Calculated properties

[G0W0@ωB97X-D3(BJ)//ωB97X-D3(BJ)] gaseous Ir(O2CH), name: (formato)iridium (remark: not checked against measurements; a ground state's spin is unsure): binding energy of occupied level 1, counted from the highest, with levels of like energy grouped = 8.2 eV, binding energy of occupied level 2, counted from the highest, with levels of like energy grouped = 8.4 eV, binding energy of occupied level 3, counted from the highest, with levels of like energy grouped = 8.7 eV, binding energy of occupied level 4, counted from the highest, with levels of like energy grouped = 8.9 eV, binding energy of occupied level 5, counted from the highest, with levels of like energy grouped = 9.2 eV, binding energy of occupied level 6, counted from the highest, with levels of like energy grouped = 9.8 eV
[RPBE//rev-vdW-DF2] the reaction CH3CH2I* → C2H5* + I* on Rh(111) precovered with 3.0 CH2CHCH2 per nm², 1.01 nm² cell (remark: the reactant is unbound in this method, so this means little): activation barrier relative to the adsorbed reactant = 0.85 eV
[HSE06 on r2SCAN+rVV10 geometries] HfO₂:(Y,Ta) in the polar Pca2₁ phase, on 6.25% and 6.25% of cation sites respectively, (001) film with εxx = εyy = -2% in the film plane, one Hf₂₈Y₂Ta₂O₆₄ SQS supercell, homogeneous reversal via space group Pbcm, O atoms traversing the cation planes: theoretical bandgap energy (at the transition state) = 5.3 eV
[DD-PBE0 on HSE06 geometries] o-HfO₂ (space group Pca2₁), Zr(Hf)–V(O) complex, charge -1, spin 1/2, on the O site with 4 Hf at a mean 2.18 Å, about C1 symmetry, nucleus: Zr with 6 O at 2.10 to 2.42 Å, part of the defect and with the most spin (remark: the electron may be partly the host's own): N↑ − N↓ in the atom's Voronoi cell = 0.376 electrons
[ωB97M-V with measured sublimation enthalpies] the reaction RuO4(g) + 4/3 SiH4(g) → Ru(s) + 4/3 SiO(g) + 8/3 H2O(g) (remark: this method missed its lab check): 298 K reaction enthalpy = -8.05 eV
[r2SCAN+rVV10] Nd-substituted polar orthorhombic ZrO₂ with Nd on 6.25% of cation sites and 1.56% of the O sites vacant to compensate it, epitaxial constraint: polar phase (001), biaxial strain +2%, orientation of lowest energy for this phase, 1 SQS, Zr₃₀Nd₂O₆₃: V per cation = 35.19 Å^3, (σxx + σyy)/2 with z along the plane normal, tensile positive = 5.3 GPa
[ωB97M-V/SMD//B3LYP-D4 with 12 explicit outer waters plus a DLPNO-CCSD(T) correction found without them] aqueous equilibrium [Sb(OH)3] + Br⁻ + H⁺ ⇌ [SbBr(OH)2(H2O)] (remark: not checked against measurements, and ωB97M-V/SMD's mean absolute error on binding constants is 2.5 log units): logarithm of the equilibrium constant (log_10 K) at 25 °C = 0.3
[DFT (r2SCAN)] OsSi (space group Pm3̄m), free-standing 3.95 nm thick (110) film, 19 atomic layers thick, [001] transport direction, T = 300 K (remark: not checked against measurements): G_ball/W = 23.0 G₀/nm, ballistic Landauer conductance per cross-sectional area G/A = 0.452 ×10¹⁵ S/m², (G_bal/A)/(G_bal/A)_bulk = 1.04, bulk-normalized conductivity (CRTA, same τ as bulk) = 0.786
[r2SCAN with half a core hole] melt-quenched amorphous InGaZnO₄ (quench rate 270 K/ps), O atom (neighbours Ga at 1.86 Å (which has 4 O), Zn at 1.96 Å (5 O), In at 2.22 Å (6 O), In at 2.30 Å (5 O); 1.55 Å from the defect) at an O vacancy (charge +2; the missing O was bonded to 3 In and 1 Zn; nearest metals In at 1.8 Å, Zn at 2.2 Å, In at 2.4 Å, In at 2.6 Å and Zn at 3.3 Å), convolved with a 1 eV broadening function, energies calibrated on the observed peak of ZnO (remark: such values missed their lab check; a learned potential made the glass; includes a lasting rearrangement of the glass): oxygen K-edge XAS onset (0.25 Mb cross-section threshold) = 532.06 eV, normalized first moment of the O K-edge XAS spectrum over 528–548 eV = 538.78 eV, O K-edge XAS peak position (1st of 2 peaks) = 534.8 eV, E_peak (O K-edge XAS, 2nd of 2 peaks) = 543.1 eV
[PBEsol at r2SCAN's lattice] diamond cubic Si (space group Fd-3m), Ge on Si's site next to interstitial Li, charge +1, C3v symmetry, atom: the defect's Li, with 1 Ge and 9 Si as neighbours: Einstein frequency along the stiffest axis (all other atoms fixed, 64-site supercell, single k-point) = 395 1/cm
[r2SCAN+rVV10//rev-vdW-DF2] CH3OH adsorbed on Mo(321) precovered with 6.3 I per nm², 1.11 nm² cell (remark: the same calculation in rev-vdW-DF2 missed its lab check on clean surfaces): adsorption energy E_ads (negative = bound) = -0.86 eV, weakening of adsorption relative to the clean surface (positive if weaker) = 0.34 eV
[r2SCAN+rVV10] a shorted capacitor of polar (Pca21) Hf0.5Zr0.5O2 (111) between Ru(0001) electrodes, 6 cation planes thick, ordered alloy, hcp Ru strained to fit the film, abrupt single-domain model, polarization counted from cubic fluorite, with Sr in place of all the outermost cations and 1 O removed for each outermost cation at its top interface, polarized toward the top interface, at the interface that the polarization points toward (remark: not checked against measurements; the film reconstructed here): height of the first electrode layer above the film's outermost cations = 3.13 Å, buckling of the first electrode layer = 0.14 Å, areal Bader charge density of the nearer half of the electrode = -1.90 e/nm²
[r2SCAN+rVV10] OH-covered bixbyite In₂O₃(111), bridging OH site density 3.4 per nm², reaction O-H* + InMe2(dmp) → O-InMe(dmp)* + CH4 (first ligand exchange; dmp = 3-dimethylaminopropyl), surface cell area 1.78 nm² (remark: this method missed its lab check on barriers; a higher saddle may lie on the way): Ea from the adsorbed state = 0.75 eV, ΔE‡ measured from the infinitely separated reactants = -0.71 eV, barrier for the back reaction of the adsorbed products = 1.20 eV, Ea,overall incl. desorption (largest energy increase from any state to a later one) = 0.75 eV
[hybrid DFT (HSE06)] ordered Hf₀.₅Zr₀.₅O₂ (space group Pc), Sr(Hf)–Ti(Hf) complex, ordered phase of the alloy, minimum-energy defect configuration at each q (remark: the pair may not be bound; the supercell may bias an open shell's anisotropy; not checked against measurements): change in defect formation energy at -1.5% volumetric strain under hydrostatic deformation, charge state -3, Fermi level at the VBM = 316 meV, change in defect formation energy at +1.5% volumetric strain under hydrostatic deformation, charge state -3, Fermi level at the VBM = -307 meV, change in defect formation energy at -2% biaxial strain in the (001) plane for charge state -3, with the Fermi level at the VBM = 400 meV, change in defect formation energy at +2% biaxial strain in the (001) plane for charge state -3, with the Fermi level at the VBM = -474 meV, ΔEf (q = -3, EF = E_VBM) at -1% strain under uniaxial stress along [100] = 14 meV, ΔEf (q = -3, EF = E_VBM) at +1% strain under uniaxial stress along [100] = -32 meV
[ωB97M-V/C-PCM//B3LYP-D4] aqueous cleavage of the Ge-O bond of GeH(GeH3)2-OH (a cluster model of germanium) by water, pure water, 3 explicit water molecules added, via the associative pathway (remark: this method missed its lab check): G(reactant complex) − G(separated reactants) at 25 °C = 22.8 kJ mol⁻¹, relative Gibbs energy of the intermediate adduct (25 °C, separated reactants taken as zero) = 108.8 kJ mol⁻¹, Gibbs free energy of the product complex relative to the separated reactants at 25 °C = 20.5 kJ mol⁻¹
[PBEsol on r2SCAN+rVV10 geometries] MFM capacitor at V = 0 (film: Pca21 Hf₀.₅Zr₀.₅O₂ (001), both electrodes: RuO₂ (100) with O termination), 8 cation planes thick, ordered alloy, rutile RuO2 strained to fit the film, abrupt single-domain model, polarization counted from cubic fluorite, with 1/2 O removed for each outermost cation at its top interface, polarized away from the top interface (remark: not checked against measurements; sensitive to spin; sensitive to spin in the reference capacitor; the reference film became distorted at an interface): shift in the top-electrode electron injection barrier, referenced to the stoichiometric interface = -1.39 eV
[r2SCAN on r2SCAN+rVV10 geometries] silicon-rich a-SiN:H ([H] = 13 at.%, cell composition Si₅₂N₅₆H₁₆), reaction Si-Si + H2 → Si-H + H-Si of one molecule with one Si-Si bond, lowest of all such bonds tested (remark: barely checked against measurements; the glass is a bond-switching model; probably about 0.2 eV too low, to judge by coupled cluster on molecules): ETS (vs. free gas + empty glass) = 1.44 eV
[hybrid DFT (HSE06)] wurtzite AlN (space group P6₃mc), Mg(Al)–Zr(Al) complex, charge -1, spin 1/2, about Cs symmetry, nucleus: Zr with 5 N at 1.99 to 2.73 Å, part of the defect and with the most spin (remark: hardly checked against measurements for such a metal; the orbital term is left out, and may be large; the isotropic part lacks core polarization): Zr-91 spin-dipolar hyperfine constant A_dip (A∥ = A_iso + 2A_dip) = 19.1 MHz
[LDA on r2SCAN+rVV10 geometries] ferroelectric o-phase (Pca21) Hf₀.₅Zr₀.₅O₂ (001) layer between two grounded W (110) contacts, 8 cation planes, ordered alloy, bcc W strained to the film, abrupt single-domain model, polarization relative to cubic fluorite, pointing from bottom to top, one extra O atom between cation planes 3 and 4 from the bottom, one per 79 Å², neutral cell (remark: not checked against measurements): uncorrected formation energy of the extra O referenced to O₂ at 0 K = 0.92 eV
[DFT (r2SCAN)] Ga-Zn-O in the amorphous phase (Ga:Zn at. ratio 5:1), Ga atom (bonded to 5 O; to 4 O without the defect; 2.29 Å from the defect) (the lower in coupling of 2 such) at interstitial H (charge -1; as a hydroxyl; nearest metals Ga at 2.3 Å, Ga at 2.3 Å, Zn at 3.0 Å, Ga at 3.0 Å and Ga at 3.1 Å) (remark: such values missed their lab check; a learned potential made the glass; the structure isn't a minimum in HSE06; metals trap two of the electrons): ⁷¹Ga quadrupole coupling C_Q (eQV_zz/h) = -25.5 MHz, η (EFG) = 0.53
[RPBE//rev-vdW-DF2] SiH3SiH2 adsorbed on Si-terminated NbSi2(10-12) precovered with 13.7 Si per nm², 1.53 nm² cell (remark: the same calculation in rev-vdW-DF2 missed its lab check on clean surfaces; the layer has a lower arrangement that the search missed): formation energy ΔEf with respect to gaseous SiH₄ and H₂ = -0.20 eV
[r2SCAN+rVV10] a 3-atom Mg cluster on bare β-Si3N4(0001), unreacted with the surface (remark: this method missed its lab check; an atom lies within the surface; the surface is metastable, as it has a lower form): ΔE(upright or heaped − flat-lying) = 1.13 eV
[DFT (r2SCAN)] ZnTe (space group F-43m), in shear on (111) along [1-10], other stresses relaxed: true stress in shear at 42% strain = 4.25 GPa, true stress in shear at 45.5% strain = 4.11 GPa
[PBEsol on HSE06 geometries] antiferrodistortive TiSrO₃, Mo(Ti) defect, charge 0, spin 1, about C4h symmetry, nucleus: Ti with 6 O at 1.93 to 2.00 Å, 3.93 Å from the atom with the most spin, mean of 4 alike (remark: hardly checked against measurements for such a metal; some of the distortion may be the host's own; the orbital term is left out, and may be large): ⁴⁷Ti anisotropic hyperfine coupling b (A∥ = a + 2b) = 0.44 MHz